compound; space group; system; theory; result
MnFe5Ga4; #123; -; OFR2; "electronic density of states near the Fermi level (within about 0.2 eV) 1.068 states/eV per atom; spin polarization ratio near the Fermi energy -31.82 %; maximum spin magnetic moment on a single atom 2.282 μB"
WRe4Al; F-43m; -; HSE03; calculated energy gap 0.00 eV
Zr4RuAlC2; #187; at 12 GPa; DFT-r2SCAN; change in cell volume -6.726 %
TeO3; R-3c; +6.75% shear strain between [1-100] and [11-20]; SevenNet-l3i5 (machine-learned potential); "E(ε) − E(0) 17.00 meV/atom; shear stress σ_s 6.645 GPa"
CdZnTe2; R3m; -2% biaxial strain in the (0001) plane; optB88-vdW; calculated energy gap 0.55 eV
FeCu2Co2Pt4; #8; -; DFT-r2SCAN; E_f -0.16 eV atom⁻¹
Ag7Cu; #139; -; EAM (force field); "polycrystalline shear modulus in the Voigt-Reuss-Hill approximation 33.84 GPa; E_VRH 92.18 GPa; stiffness matrix element C11 135.7 GPa; stiffness matrix element C12 100.7 GPa; stiffness matrix element C13 98.82 GPa; stiffness matrix element C33 135.7 GPa"
epsilon-indium sulfide; -; -0.75% uniaxial deformation along [0001]; DFT-r2SCAN; effective mass of electrons 0.10 mₑ